Crystal; Symmetry; Case; experiment; Theory; Remark; top zone-centre optical mode [cm⁻¹]
WSSe; -; 2D form, biaxially strained in plane by -0.75%; -; CHGNet 0.3.0 (machine-learned potential); without LO-TO splitting; 390
trigonal Ga₂AlSb₃; P3m1, no. 156; +1% (10-10) biaxial strain; -; PBEsol; without LO-TO splitting; 317
marcasite-type RuSb₂; Pnnm, no. 58; -; -; PET-MAD-S 1.6+D3(BJ) (machine-learned potential); without LO-TO splitting; 244
Ba6N2PSb; P4/mmm; -; -; PBEsol; without LO-TO splitting; 353
cubic NbRu₂Ir; Fm-3m, no. 225; -; -; SevenNet-0 (machine-learned potential); without LO-TO splitting; 142
YScAlN3; P3m1; -; -; PBE; without LO-TO splitting; 647
rhombohedral ordered HgS₀.₅Te₀.₅; R3m, no. 160; same cell size and shape as Cd₂STe; -; Stillinger-Weber (force field); without LO-TO splitting; 327
trigonal YSc₂N₃; P-3m1, no. 164; -; -; PW91; without LO-TO splitting; 600
Janus SnSSe; P3m1; -; -; PET-MAD-S 1.6+D3(BJ) (machine-learned potential); without LO-TO splitting; 323
monoclinic HfO2; P21/c; -; highest zone-centre phonon = 774 cm⁻¹ (monoclinic, highest Raman-active mode, Raman spectroscopy); PBEsol; "doubtful; without LO-TO splitting"; 768
Na2Au2TeSe; P4mm; at 1 GPa; -; PBEsol; without LO-TO splitting; 181
marcasite-type OsP₂; -; uniaxial [010] strain of +1.6%; -; r²SCAN; without LO-TO splitting; 525